- RbZrFeAs2 (space group I-4m2), spins alternating (101) planes: DFT (PBE) near-Fermi-level density of states (DOS, window half-width ≈ 0.4 eV) 0.564 states/eV per atom, largest local spin magnetic moment μ_spin 2.817 μB
- orthorhombic LiY₂Zn₈In (space group #47): PBE+SOC near-Fermi-level density of states (DOS, window half-width ≈ 0.4 eV) 0.473 states/eV per atom
- Sr2TiRuO6 (space group P4/mbm), -1% biaxial strain in the (001) plane: DFT (PBE) near-Fermi-level density of states (DOS, window half-width ≈ 0.4 eV) 0.295 states/eV per atom, spin polarization around the Fermi energy -7.73 %, largest local spin magnetic moment μ_spin 0.890 μB, strain-induced change in total energy 2.820 meV atom⁻¹, avg. in-plane stress (+ = tension) -2.741 GPa
- tetragonal WNbO₄ (space group #113): LAK near-Fermi-level density of states (DOS, window half-width ≈ 0.4 eV) 0.343 states/eV per atom
- tetragonal Li₂MnF₆ (space group #113): DFT (PBEsol) (remark: doubtful) near-Fermi-level density of states (DOS, window half-width ≈ 0.4 eV) 0.311 states/eV per atom, spin polarization around the Fermi energy 78.22 %
- orthorhombic V₂WMoS₈ (space group #25): DFT-LDA (remark: doubtful) near-Fermi-level density of states (DOS, window half-width ≈ 0.4 eV) 0.461 states/eV per atom
- hexagonal WMo₂N₃ (space group #194), -2.4% (0001) biaxial strain, out-of-plane dimension fixed: WC near-Fermi-level density of states (DOS, window half-width ≈ 0.4 eV) 0.439 states/eV per atom
- monoclinic NbTiCN (space group #8): r2SCAN meta-GGA (remark: doubtful: two programs disagree under PBEsol) near-Fermi-level density of states (DOS, window half-width ≈ 0.4 eV) 0.335 states/eV per atom
- orthorhombic HfWSiGe (space group #47): WC near-Fermi-level density of states (DOS, window half-width ≈ 0.4 eV) 0.508 states/eV per atom
- trigonal NiCuSn₂ (space group #164): DFT (PBEsol) near-Fermi-level density of states (DOS, window half-width ≈ 0.4 eV) 0.395 states/eV per atom
- Ru2CoNiSi8 (space group C2/m): revPBE near-Fermi-level density of states (DOS, window half-width ≈ 0.4 eV) 0.232 states/eV per atom
- monoclinic WTiV₂O₈ (space group #6): RPBE near-Fermi-level density of states (DOS, window half-width ≈ 0.4 eV) 0.369 states/eV per atom, spin polarization around the Fermi energy 75.05 %, largest local spin magnetic moment μ_spin 1.555 μB